Compound	Symmetry	System	Functional	Remark	Double donor level (2+/1+) above Ev [eV]	Double donor level (2+/1+) below Ec [eV]	Donor level (1+/0) above Ev [eV]	Donor level (1+/0) below Ec [eV]	Acceptor level (0/1-) above Ev [eV]	Acceptor level (0/1-) below Ec [eV]
rhombohedral BaTiO3	R3m	Pd on Ba's site	hybrid DFT (HSE06)	less sure for a partly filled d or f shell; the host's gap is unsure	0.91	3.25	1.23	2.93	2.72	1.44